## amorphous oxide with a metal composition of In:Ga:Zn = 1:3:2, Ga atom (with a share of the trapped electrons; neighbours O at 1.84, 1.88 and 1.92 Å; nearest metal In at 2.65 Å; 4.57 Å from the defect) at interstitial H (charge -1; as a hydroxyl; nearest metals Ga at 2.4 Å, Zn at 2.5 Å, Zn at 2.5 Å, Zn at 2.7 Å and Ga at 2.7 Å)
DFT-r2SCAN results
remark: such values missed their lab check; a learned potential made the glass; metals trap two of the electrons, and in HSE06 such forms are almost never as stable as charge +1; includes a lasting rearrangement of the glass; the sign means little, as η is near 1
nuclear quadrupole coupling constant C_Q of ⁷¹Ga: 12.1 MHz
quadrupolar asymmetry parameter η_Q: 0.95

## amorphous In-Ga oxide (In:Ga = 1:2), Ga atom (bonded to 5 O; 3.79 Å from the defect) at an O vacancy holding two H (charge 0; as two H on metals; the missing O was bonded to 4 Ga; nearest metals Ga at 1.6 Å, Ga at 2.1 Å, Ga at 2.3 Å, Ga at 2.3 Å and Ga at 3.2 Å)
LAK on r2SCAN geometries results
remark: such values missed their lab check; a learned potential made the glass
nuclear quadrupole coupling constant C_Q of ⁷¹Ga: -14.6 MHz

## amorphous Ga-Zn oxide (Ga:Zn = 1:1), Ga atom (bonded to 4 O; 3.96 Å from the defect) at an O vacancy (charge +2; the missing O was bonded to 2 Ga and 2 Zn; nearest metals Ga at 1.8 Å, Ga at 2.4 Å, Zn at 2.5 Å, Zn at 2.8 Å and Zn at 2.8 Å)
LAK on r2SCAN geometries results
remark: such values missed their lab check; a learned potential made the glass; includes a lasting rearrangement of the glass
nuclear quadrupole coupling constant C_Q of ⁷¹Ga: -14.8 MHz

## underdense amorphous InGaZnO4 of density 4.75 g/cm³, Ga atom (bonded to 4 O; 3.73 Å from the defect) at an O vacancy holding one H (charge -1; as H on metal; the missing O was bonded to 2 In, 1 Ga and 1 Zn; nearest metals Ga at 1.7 Å, Zn at 2.6 Å, In at 2.6 Å, In at 3.0 Å and Zn at 3.4 Å)
LAK on r2SCAN geometries results
remark: such values missed their lab check; a learned potential made the glass; it may ionize in a larger cell; metals trap two of the electrons, and in HSE06 such forms are almost never as stable as charge +1; includes a lasting rearrangement of the glass
nuclear quadrupole coupling constant C_Q of ⁷¹Ga: -25.3 MHz

## non-crystalline Ga-Zn oxide of metal composition Ga:Zn = 1:5, Ga atom (with a share of the trapped electrons; neighbours O at 1.82, 1.88 and 1.89 Å; nearest metal Ga at 2.59 Å; 1.58 Å from the defect) at an O vacancy (charge 0; the missing O was bonded to 2 Ga and 1 Zn; nearest metals Ga at 1.4 Å, Ga at 1.6 Å, Zn at 1.7 Å, Zn at 3.3 Å and Zn at 3.4 Å)
HSE06 on r2SCAN geometries results
remark: such values missed their lab check; a learned potential made the glass; the sign means little, as η is near 1
nuclear quadrupole coupling constant C_Q of ⁷¹Ga: -9.4 MHz
quadrupolar asymmetry parameter η_Q: 0.93

## non-crystalline Ga-Zn oxide of metal composition Ga:Zn = 5:1, Ga atom (bonded to 6 O; 3.84 Å from the defect) at an O vacancy (charge 0; the missing O was bonded to 3 Ga; nearest metals Ga at 1.6 Å, Ga at 1.6 Å, Ga at 2.3 Å, Ga at 3.3 Å and Ga at 3.7 Å)
LAK on r2SCAN geometries results
remark: such values missed their lab check; a learned potential made the glass
nuclear quadrupole coupling constant C_Q of ⁷¹Ga: 10.5 MHz

## non-crystalline In-Ga oxide of metal composition In:Ga = 1:1, Ga atom (bonded to 4 O; to 5 O without the defect; 3.98 Å from the defect) at an O vacancy holding one H (charge +1; as H on metal; the missing O was bonded to 2 In and 2 Ga; nearest metals In at 2.2 Å, Ga at 2.4 Å, Ga at 2.4 Å, In at 2.8 Å and Ga at 3.4 Å)
DFT-r2SCAN results
remark: such values missed their lab check; a learned potential made the glass
nuclear quadrupole coupling constant C_Q of ⁷¹Ga: -23.6 MHz
quadrupolar asymmetry parameter η_Q: 0.40

## a-Ga2O3, Ga atom (bonded to 4 O at 1.76 to 1.91 Å), quenched, defect-free, sample ID 3
LAK on r2SCAN geometries results
remark: such values missed their lab check; a learned potential made the glass
nuclear quadrupole coupling constant C_Q of ⁷¹Ga: 20.3 MHz

## amorphous oxide with a metal composition of In:Ga:Zn = 5:1:3, Ga atom (bonded to 4 O; 2.93 Å from the defect) at an O vacancy (charge +2; the missing O was bonded to 1 In, 1 Ga and 2 Zn; nearest metals Zn at 2.0 Å, Zn at 2.3 Å, In at 2.6 Å, Ga at 2.9 Å and Ga at 3.2 Å)
DFT-r2SCAN results
remark: such values missed their lab check; a learned potential made the glass; includes a lasting rearrangement of the glass
nuclear quadrupole coupling constant C_Q of ⁷¹Ga: 18.0 MHz
quadrupolar asymmetry parameter η_Q: 0.29

## amorphous In-Ga-Zn oxide (In:Ga:Zn = 1:3:6), Ga atom (with a share of the trapped electrons; neighbours O at 1.83, 1.83 and 1.93 Å; nearest metal Zn at 2.64 Å; 1.58 Å from the defect) at an O vacancy (charge 0; the missing O was bonded to 1 Ga and 3 Zn; nearest metals Ga at 1.6 Å, Zn at 1.6 Å, Zn at 1.9 Å, Zn at 2.5 Å and Zn at 3.3 Å)
HSE06 on r2SCAN geometries results
remark: such values missed their lab check; a learned potential made the glass
nuclear quadrupole coupling constant C_Q of ⁷¹Ga: 17.1 MHz
quadrupolar asymmetry parameter η_Q: 0.68

## non-crystalline Ga-Zn oxide of metal composition Ga:Zn = 2:1, Ga atom (bonded to 6 O; to 5 O without the defect; 3.81 Å from the defect) at an O vacancy holding one H (charge +1; as H on metal; the missing O was bonded to 2 Ga and 1 Zn; nearest metals Ga at 1.8 Å, Zn at 2.0 Å, Ga at 2.5 Å, Zn at 3.1 Å and Ga at 3.3 Å)
DFT-r2SCAN results
remark: such values missed their lab check; a learned potential made the glass
nuclear quadrupole coupling constant C_Q of ⁷¹Ga: 16.9 MHz
quadrupolar asymmetry parameter η_Q: 0.34

## amorphous In-Ga-Zn oxide (In:Ga:Zn = 1:4:1), Ga atom (bonded to 4 O; 3.69 Å from the defect) at interstitial H (charge -1; as H on metal; nearest metals Zn at 1.6 Å, Ga at 1.8 Å, Ga at 2.7 Å, Ga at 3.4 Å and Ga at 3.4 Å)
LAK on r2SCAN geometries results
remark: such values missed their lab check; a learned potential made the glass; usually not the lowest form at this charge
nuclear quadrupole coupling constant C_Q of ⁷¹Ga: -12.4 MHz

## amorphous oxide with a metal composition of In:Ga:Zn = 4:1:1, Ga atom (bonded to 5 O; 2.65 Å from the defect) at interstitial H (charge +1; as a hydroxyl; nearest metals Zn at 2.3 Å, In at 2.6 Å, Ga at 2.7 Å, In at 2.7 Å and In at 2.9 Å)
LAK on r2SCAN geometries results
remark: such values missed their lab check; a learned potential made the glass; includes a lasting rearrangement of the glass
nuclear quadrupole coupling constant C_Q of ⁷¹Ga: -9.9 MHz

## amorphous In-Ga-Zn oxide (In:Ga:Zn = 2:3:1), Ga atom (bonded to 4 O; 3.52 Å from the defect) at an O vacancy (charge +2; the missing O was bonded to 1 In and 2 Ga; nearest metals Ga at 2.2 Å, In at 2.3 Å, Ga at 2.4 Å, Ga at 3.4 Å and Zn at 3.5 Å)
DFT-r2SCAN results
remark: such values missed their lab check; a learned potential made the glass
nuclear quadrupole coupling constant C_Q of ⁷¹Ga: 9.2 MHz
quadrupolar asymmetry parameter η_Q: 0.25

## amorphous oxide with a metal composition of In:Ga:Zn = 2:2:1, Ga atom (bonded to 4 O; 3.25 Å from the defect) at interstitial H (charge -1; as a hydroxyl; nearest metals Ga at 2.3 Å, In at 2.4 Å, In at 2.4 Å, Zn at 2.5 Å and Ga at 2.5 Å)
LAK on r2SCAN geometries results
remark: such values missed their lab check; a learned potential made the glass; it may ionize in a larger cell; metals trap two of the electrons, and in HSE06 such forms are almost never as stable as charge +1
nuclear quadrupole coupling constant C_Q of ⁷¹Ga: -7.8 MHz

## amorphous oxide with a metal composition of In:Ga:Zn = 1:2:1, Ga atom (bonded to 4 O at 1.82 to 1.85 Å), quenched, defect-free, sample ID 3
r2SCAN with semicore states results
remark: such values missed their lab check; a learned potential made the glass
nuclear quadrupole coupling constant C_Q of ⁷¹Ga: -13.0 MHz

## amorphous oxide with a metal composition of In:Ga:Zn = 4:2:3, Ga atom (bonded to 5 O at 1.86 to 2.07 Å), quenched, defect-free, sample ID 2
r2SCAN with semicore states results
remark: such values missed their lab check; a learned potential made the glass
nuclear quadrupole coupling constant C_Q of ⁷¹Ga: -11.3 MHz

## amorphous In-Ga oxide (In:Ga = 1:5), Ga atom (bonded to 6 O; to 5 O without the defect; 2.81 Å from the defect) at interstitial H (charge -1; as a hydroxyl; nearest metals Ga at 2.3 Å, Ga at 2.4 Å, In at 2.6 Å, Ga at 2.8 Å and Ga at 3.0 Å)
HSE06 on r2SCAN geometries results
remark: such values missed their lab check; a learned potential made the glass; metals trap two of the electrons, and in HSE06 such forms are almost never as stable as charge +1
nuclear quadrupole coupling constant C_Q of ⁷¹Ga: 15.1 MHz

## non-crystalline In-Ga oxide of metal composition In:Ga = 3:1, Ga atom (bonded to 4 O; 3.11 Å from the defect) at an O vacancy (charge 0; the missing O was bonded to 3 In and 1 Ga; nearest metals In at 1.9 Å, In at 2.2 Å, In at 2.5 Å, Ga at 3.1 Å and Ga at 3.5 Å)
HSE06 on r2SCAN geometries results
remark: such values missed their lab check; a learned potential made the glass; it may ionize in a larger cell; includes a lasting rearrangement of the glass
nuclear quadrupole coupling constant C_Q of ⁷¹Ga: 16.8 MHz

## amorphous In-Ga-Zn oxide (In:Ga:Zn = 5:1:6), Ga atom (bonded to 4 O; 3.84 Å from the defect) at interstitial H (charge -1; as H on metal; nearest metals Zn at 1.7 Å, Zn at 1.7 Å, Zn at 1.8 Å, In at 2.9 Å and Zn at 3.3 Å)
LAK on r2SCAN geometries results
remark: such values missed their lab check; a learned potential made the glass; usually not the lowest form at this charge; includes a lasting rearrangement of the glass
nuclear quadrupole coupling constant C_Q of ⁷¹Ga: 8.5 MHz

## amorphous oxide with a metal composition of In:Ga:Zn = 3:2:1, Ga atom (bonded to 4 O; 3.72 Å from the defect) at an O vacancy (charge 0; the missing O was bonded to 2 In and 1 Ga; nearest metals In at 1.7 Å, In at 1.8 Å, Ga at 2.4 Å, In at 3.0 Å and Ga at 3.4 Å)
HSE06 on r2SCAN geometries results
remark: such values missed their lab check; a learned potential made the glass; the sign means little, as η is near 1
nuclear quadrupole coupling constant C_Q of ⁷¹Ga: -12.7 MHz